Calculated properties

crystal; system; method; remark; result
Ge(100)-p(2×2) (clean, buckled dimers); "surface Ge atom (bonded to 3 Ge, and to C of the adsorbate; 0.4 Å below the adsorbate-free surface's top heavy atom) beside reacted GaMe3 (split into C2H6Ga (on Ge) and CH3 (on Ge)), adsorbed at a surface density of 0.78 × 10¹⁴ per cm²"; HSE06 ΔSCF on r2SCAN+rVV10 geometries; "its lab check passed, but had no case like this; a 3p hole stands in for the 3d one; other products may be lower"; "Ge 3d5/2 XPS peak position on a binding-energy scale zeroed at the adsorbate-free surface's vacuum level and calibrated with one measured line 33.80 eV; Ge 3d5/2 relative binding energy (substrate line set to zero) -0.02 eV"
bare Si₀.₅Ge₀.₅(100) slab with surface dimers buckled in a p(2 × 2) pattern; "surface Ge atom (bonded to Si and 2 Ge, and to Si of the adsorbate; 0.3 Å below the adsorbate-free surface's top heavy atom) beside reacted SiMe3Cl (split into C3H9Si (on Ge) and Cl (on Si)), adsorbed at a surface density of 0.82 × 10¹⁴ per cm²"; HSE06 ΔSCF on r2SCAN+rVV10 geometries; "its lab check passed, but had no case like this; one random arrangement of the alloy; a 3p hole stands in for the 3d one; other products may be lower"; "Ge 3d5/2 XPS peak position on a binding-energy scale zeroed at the adsorbate-free surface's vacuum level and calibrated with one measured line 33.90 eV; Ge 3d5/2 relative binding energy (substrate line set to zero) -0.04 eV"
Ir(111) with a quarter monolayer of O adsorbed at fcc hollows in a (2×2) pattern; "Ge atom (in GeH2; bonded to 2 H, and to 2 Ir of the surface) of reacted GeH4 (split into GeH2 (on Ir) and 2 × H (on Ir)), adsorbed at a surface density of 0.98 × 10¹⁴ per cm²"; PBEsol ΔSCF on r2SCAN+rVV10 geometries; "its lab check passed, but had no case like this; a 3p hole stands in for the 3d one; other products may be lower"; Ge 3d5/2 BE (vs. EF, one-point calibration to experiment) 29.12 eV
pristine copper (111) substrate; "Ge atom (in Ge2H5; bonded to 2 H and Ge, and to 3 Cu of the surface) of reacted Ge2H6 (split into Ge2H5 (on Cu) and H (on Cu)), adsorbed at a surface density of 1.14 × 10¹⁴ per cm²"; RPBE ΔSCF on r2SCAN+rVV10 geometries; "its lab check passed, but had no case like this; a 3p hole stands in for the 3d one; other products may be lower"; Ge 3d5/2 BE (vs. EF, one-point calibration to experiment) 29.43 eV